{"compound": "Ti3Au2In", "space_group": "P4/mmm", "method": "PET-OMat-S (machine-learned potential)", "elastic stiffness coefficient c44 [GPa]": 75.11, "isotropic Poisson ratio (VRH)": 0.308, "speed of sound (longitudinal, polycrystalline) [km/s]": 4.243, "polycrystalline shear wave velocity [km/s]": 2.235, "θD^el [K]": 284.9}
{"compound": "magnesium hexafluorostannate (MgSnF6)", "space_group": "#148", "method": "SevenNet-0 (machine-learned potential)", "elastic stiffness coefficient c44 [GPa]": 35.31, "isotropic Poisson ratio (VRH)": 0.023, "speed of sound (longitudinal, polycrystalline) [km/s]": 3.786, "polycrystalline shear wave velocity [km/s]": 2.646, "θD^el [K]": 348.9}